1. elementary step Al(CH3)3* + NiCl2* → Al(CH3)3Cl* + NiCl* on Al-terminated Ni2Al3(10-11): harmonic transition-state theory on rev-vdW-DF2 (remark: this method missed its lab check on barriers; further bonds break past the saddle) log10(kf/s⁻¹) at 200 °C, per site at unit coverages 4.8, log10(kf/s⁻¹) at 300 °C, per site at unit coverages 6.1, log10(kf/s⁻¹) at 400 °C, per site at unit coverages 6.9, log10 of the site-normalized backward rate constant in s⁻¹ at unit coverages, 300 °C 6.8
2. bond-breaking step SiCl3CH3* → CH3* + SiCl3* on C54-TiSi2(131) (a < b < c) terminated in Si/Ti: harmonic transition-state theory on r2SCAN+rVV10//rev-vdW-DF2 (remark: the same calculation in rev-vdW-DF2 missed its lab check on barriers; the path may rise further; only an estimate, as no saddle converged; further bonds break past the saddle) lg(k_fwd/s⁻¹) at 200 °C 4.6, lg(k_fwd/s⁻¹) at 300 °C 5.8, lg(k_fwd/s⁻¹) at 400 °C 6.7, log10 of the site-normalized backward rate constant in s⁻¹ at unit coverages, 300 °C -1.8, log10 of the reaction probability per gas-surface collision at 300 °C -2.1
3. loss of one H from SiHOC(CF3)(CHC(CF3)(O))* to form SiOC(CF3)(CHC(CF3)(O))* and H* on rhodium (100): harmonic transition-state theory on optB88-vdW//rev-vdW-DF2 (remark: the same calculation in rev-vdW-DF2 missed its lab check on barriers; further bonds break past the saddle) lg(k_fwd/s⁻¹) at 200 °C 8.5, lg(k_fwd/s⁻¹) at 300 °C 9.3, lg(k_fwd/s⁻¹) at 400 °C 9.9, log10 of the site-normalized backward rate constant in s⁻¹ at unit coverages, 300 °C 6.3
4. the reaction CH3CHCH2* → CH3CCH2* + H* on Al/Cu-terminated η2-CuAl(001) (axes b < c < a): harmonic transition-state theory on RPBE//rev-vdW-DF2 lg(k_fwd/s⁻¹) at 200 °C 0.9, lg(k_fwd/s⁻¹) at 300 °C 3.1, lg(k_fwd/s⁻¹) at 400 °C 4.6, log10 of the site-normalized backward rate constant in s⁻¹ at unit coverages, 300 °C 8.2, log10 of the reaction probability per gas-surface collision at 300 °C -9.9
5. the reaction Ru(chd)(CO)3* → Ru(chd)(CO)2* + CO* on Ru(10-11), chd: 1,3-cyclohexadiene: harmonic transition-state theory on rev-vdW-DF2 (remark: this method missed its lab check on barriers; no saddle, as the path falls straight to the products) lg(k_fwd/s⁻¹) at 200 °C 10.9, lg(k_fwd/s⁻¹) at 300 °C 11.3, lg(k_fwd/s⁻¹) at 400 °C 11.5, log10 of the site-normalized backward rate constant in s⁻¹ at unit coverages, 300 °C 6.5, log10 of the reaction probability per gas-surface collision at 300 °C 0.0
6. the reaction Cu(P(CH3)3)(Cp)* → Cu(cyclo[CCHCHCHCH])(P(CH3)3)* + H* on Al-terminated θ-CuAl2(001) precovered with 6.0 C2H5 per nm², 1.83 nm² cell: harmonic transition-state theory on RPBE//rev-vdW-DF2 (remark: the surface itself rearranges; it may split as it lands; the barrier may be too high, as the path starts above the reactants' lowest state; the layer rearranges into a higher form than its reference, and a lower one may exist; the search may have missed a lower arrangement of the layer; may be too fast, as any rise to the separated fragments isn't counted; the reactant is unbound in this method, so this means little) lg(k_fwd/s⁻¹) at 200 °C -29.2, lg(k_fwd/s⁻¹) at 300 °C -22.0, lg(k_fwd/s⁻¹) at 400 °C -16.9
7. reaction SiF* → F* + Si* on Si-terminated tetragonal WSi2(112) precovered with 4.8 Cl per nm², surface cell area 1.24 nm²: harmonic transition-state theory on r2SCAN+rVV10//rev-vdW-DF2 (remark: the same calculation in rev-vdW-DF2 missed its lab check on clean surfaces' barriers) lg(k_fwd/s⁻¹) at 200 °C -5.3, lg(k_fwd/s⁻¹) at 300 °C -2.2, lg(k_fwd/s⁻¹) at 400 °C 0.0
8. dissociation of adsorbed CHCHCC(O)CH2CH2CC into adsorbed CCHCC(O)CH2CH2CC and H on Ir(100): harmonic transition-state theory on r2SCAN+rVV10//rev-vdW-DF2 (remark: the same calculation in rev-vdW-DF2 missed its lab check on barriers) lg(k_fwd/s⁻¹) at 200 °C 0.5, lg(k_fwd/s⁻¹) at 300 °C 2.8, lg(k_fwd/s⁻¹) at 400 °C 4.4, log10 of the site-normalized backward rate constant in s⁻¹ at unit coverages, 300 °C 5.2
9. surface reaction Zr(C2H4)Br3* → ZrBr3* + C2H4* over Al-terminated D0_23-ZrAl3(110): harmonic transition-state theory on rev-vdW-DF2 (remark: this method missed its lab check on barriers) lg(k_fwd/s⁻¹) at 200 °C 3.8, lg(k_fwd/s⁻¹) at 300 °C 5.5, lg(k_fwd/s⁻¹) at 400 °C 6.6, log10 of the site-normalized backward rate constant in s⁻¹ at unit coverages, 300 °C 9.3
10. fragmentation of adsorbed CH3CCH2N(CH3)CH3 into N(CH3)2 and CH3CCH2 adspecies on Al-terminated NiAl(100): harmonic transition-state theory on optB88-vdW//rev-vdW-DF2 (remark: the same calculation in rev-vdW-DF2 missed its lab check on barriers) lg(k_fwd/s⁻¹) at 200 °C 9.1, lg(k_fwd/s⁻¹) at 300 °C 10.2, lg(k_fwd/s⁻¹) at 400 °C 11.0, log10 of the site-normalized backward rate constant in s⁻¹ at unit coverages, 300 °C 1.6
11. reaction Mo(C6H6)2* → Mo(cyclo[CCHCHCHCHCH])(C6H6)* + H* on Mo(110) precovered with 9.1 CO per nm², surface cell area 1.75 nm²: harmonic transition-state theory on optB88-vdW//rev-vdW-DF2 (remark: the same calculation in rev-vdW-DF2 missed its lab check on clean surfaces' barriers; the program warned about an electronic state; the barrier may be too low, as DFT didn't follow the whole path; DFT didn't follow the whole path; may be too fast, as any rise to the separated fragments isn't counted) lg(k_fwd/s⁻¹) at 200 °C 6.4, lg(k_fwd/s⁻¹) at 300 °C 7.5, lg(k_fwd/s⁻¹) at 400 °C 8.3
12. reaction Co(iPr-dad)2* → Co(iPr-dad)* + iPr-dad* on Co/Si-terminated CoSi(100) precovered with 0.6 iPr-dad per nm², 1.56 nm² cell, iPr-dad: 1,4-diisopropyl-1,4-diazabutadiene: harmonic transition-state theory on RPBE//rev-vdW-DF2 (remark: close to its periodic image, so may depend on the cell's size; a lower path may have been missed; only an estimate, as no saddle converged; may be too fast, as any rise to the separated fragments isn't counted; the reactant is unbound in this method, so this means little) lg(k_fwd/s⁻¹) at 200 °C -19.6, lg(k_fwd/s⁻¹) at 300 °C -14.1, lg(k_fwd/s⁻¹) at 400 °C -10.2
13. the reaction Si3H8* → SiH3SiH2SiH2* + H* on Ni/Si-terminated NiSi(111) precovered with 1.9 acac per nm², 1.54 nm² cell, acac: acetylacetonate: harmonic transition-state theory on rev-vdW-DF2 (remark: this method missed its lab check on clean surfaces' barriers; an adsorbed state may be short-lived) lg(k_fwd/s⁻¹) at 200 °C 9.7, lg(k_fwd/s⁻¹) at 300 °C 10.2, lg(k_fwd/s⁻¹) at 400 °C 10.5
14. the reaction SiH2Cl2* → SiHCl2* + H* on Si-terminated Mo3Si(110) precovered with 3.7 PF3 per nm², 1.35 nm² cell: harmonic transition-state theory on rev-vdW-DF2 (remark: this method missed its lab check on clean surfaces' barriers; the layer rearranges into a higher form than its reference, and a lower one may exist; an adsorbed state may be short-lived) lg(k_fwd/s⁻¹) at 200 °C 12.3, lg(k_fwd/s⁻¹) at 300 °C 12.5, lg(k_fwd/s⁻¹) at 400 °C 12.7
15. reaction Si3H8* → SiH3SiHSiH3* + H* on Si-terminated MnP-type RhSi(011) (axes b < a < c) precovered with 4.4 CH2CHCH2 per nm², surface cell area 1.58 nm²: harmonic transition-state theory on r2SCAN+rVV10//rev-vdW-DF2 (remark: the same calculation in rev-vdW-DF2 missed its lab check on clean surfaces' barriers; the saddle has no imaginary mode on a rigid slab; the barrier may be too low, as DFT didn't follow the whole path) lg(k_fwd/s⁻¹) at 200 °C -1.3, lg(k_fwd/s⁻¹) at 300 °C 0.9, lg(k_fwd/s⁻¹) at 400 °C 2.5, log10 of the unblocked reaction probability per gas-surface encounter at 300 °C (no blocking by the layer) -11.8
16. reaction Ru(acac)3* → Ru(acac)2* + acac* on Al-terminated RuAl(100) precovered with 4.3 C2H5 per nm², 1.61 nm² cell, acac: acetylacetonate: harmonic transition-state theory on r2SCAN+rVV10//rev-vdW-DF2 (remark: the same calculation in rev-vdW-DF2 missed its lab check on clean surfaces' barriers; a lower path may have been missed; only an estimate, as no saddle converged; may be too fast, as any rise to the separated fragments isn't counted) lg(k_fwd/s⁻¹) at 200 °C -7.1, lg(k_fwd/s⁻¹) at 300 °C -3.5, lg(k_fwd/s⁻¹) at 400 °C -1.1, log10 of the unblocked reaction probability per gas-surface encounter at 300 °C (no blocking by the layer) -19.2
17. transformation of surface-bound Hf(NH2)Br2 into surface-bound Hf(HBr)(NH)Br on the hafnium/nitrogen-terminated (100) face of HfN: harmonic transition-state theory on optB88-vdW//rev-vdW-DF2 (remark: the same calculation in rev-vdW-DF2 missed its lab check on barriers; the path's real top is probably higher; probably too high; only an estimate, as no saddle converged) lg(k_fwd/s⁻¹) at 200 °C -8.3, lg(k_fwd/s⁻¹) at 300 °C -4.3, lg(k_fwd/s⁻¹) at 400 °C -1.5, common logarithm of the rate constant of the back reaction in s⁻¹ at 300 °C 13.1
18. the reaction Ta(CH3O)4* → Ta(CH3O)3* + CH3O* on N-terminated ε-TaN(10-11): harmonic transition-state theory on rev-vdW-DF2 (remark: this method missed its lab check on barriers) lg(k_fwd/s⁻¹) at 200 °C 7.4, lg(k_fwd/s⁻¹) at 300 °C 8.6, lg(k_fwd/s⁻¹) at 400 °C 9.5, log10 of the site-normalized backward rate constant in s⁻¹ at unit coverages, 300 °C 5.0
19. Al–ligand bond cleavage in Al(N(CH3)3)* to give Al* + N(CH3)3* on Pt(111): harmonic transition-state theory on RPBE//rev-vdW-DF2 lg(k_fwd/s⁻¹) at 200 °C -2.2, lg(k_fwd/s⁻¹) at 300 °C 0.5, lg(k_fwd/s⁻¹) at 400 °C 2.4, log10 of the site-normalized backward rate constant in s⁻¹ at unit coverages, 300 °C 11.5
20. formation of Ir(CO)3* and Cl* from IrCl(CO)3* on the Al/Ir-terminated IrAl(110) slab with H preadsorbed at an areal density of 7.8 nm⁻², surface cell area 1.02 nm²: harmonic transition-state theory on rev-vdW-DF2 (remark: this method missed its lab check on clean surfaces' barriers; a bond is so stretched that an adsorbate may be little more than its pieces; an adsorbed state may be short-lived; may be too fast, as any rise to the separated fragments isn't counted) lg(k_fwd/s⁻¹) at 200 °C 9.9, lg(k_fwd/s⁻¹) at 300 °C 10.4, lg(k_fwd/s⁻¹) at 400 °C 10.8
21. Cl transfer to the surface (Si2Cl6* → SiCl2SiCl3* + Cl*) on the Si-terminated NbSi2(10-12) slab with a preadsorbed Br layer of 5.2 atoms nm⁻², surface cell area 1.53 nm²: harmonic transition-state theory on RPBE//rev-vdW-DF2 (remark: the surface itself rearranges; DFT didn't follow the whole path; may be too fast, as any rise to the separated fragments isn't counted; the reactant is unbound in this method, so this means little) lg(k_fwd/s⁻¹) at 200 °C -5.7, lg(k_fwd/s⁻¹) at 300 °C -2.6, lg(k_fwd/s⁻¹) at 400 °C -0.5
22. CHC(C)NH* dissociation to CHC(C)N* + H* on the CoSi2(110) surface exposing both Co and Si: harmonic transition-state theory on optB88-vdW//rev-vdW-DF2 (remark: the same calculation in rev-vdW-DF2 missed its lab check on barriers) lg(k_fwd/s⁻¹) at 200 °C 3.9, lg(k_fwd/s⁻¹) at 300 °C 5.5, lg(k_fwd/s⁻¹) at 400 °C 6.7, log10 of the site-normalized backward rate constant in s⁻¹ at unit coverages, 300 °C 5.4